When Ta3ZnN in Cmcm is calculated with r2SCAN, the bulk modulus B0 is 244 GPa.